DFT results

Calculations on the (101) face of body-centered tetragonal carbon (6.5 Å film, hydrogen-capped) with r2SCAN+D4 yield an ionization energy of 3.30 eV.
With PBE+D3(BJ), we obtain for a 2D form of ordered SnSe0.5S1.5 (space group P-3m1, #164) (1 layer) an ionization energy of 6.46 eV.
With DFT-PBEsol, we obtain for a sheet of HfZr2TiS8 an ionization energy of 6.18 eV.
Calculations on the (11-20) face of ordered Mg0.5Zn0.5Se (space group R3m, #160) (8.2 Å film) with RPBE yield an ionization energy of 5.89 eV.
Calculations on the (100) surface of In2O3 (space group Pbcn) (4.0 Å film) with DFT-PBE yield an ionization energy of 6.13 eV. Measurements on In2O3 (Ia-3) find an ionisation energy of 8.15 eV.
With DFT-PBEsol, we obtain for the (11-20) surface of MgY2C2 (space group P-6m2) (7.5 Å film) an ionization energy of 2.89 eV.
With DFT-PBE, we obtain for the (100) face of BZO (space group I4/mcm, #140) (6.0 Å film) an ionization energy of 4.72 eV.
With DFT-PBEsol, we obtain for the (010) face of GeSiAs2O (space group Cc, #9) (6.3 Å film) an ionization energy of 5.11 eV.